a-SiO₂ with an OH site density of 4.1 sites/nm², Mo(CO)6 adsorbed, surface cell area 1.45 nm² / transition-state theory on rev-vdW-DF2//r2SCAN+rVV10 (remark: not checked against measurements; one patch of a glass that a learned potential made; the slab has a lower form) / Arrhenius activation energy of molecular desorption (250 °C): 0.53 eV / log10 of the rate constant of molecular desorption in s⁻¹ (150 °C): 11.3 / log10 of the rate constant of molecular desorption in s⁻¹ (250 °C): 12.5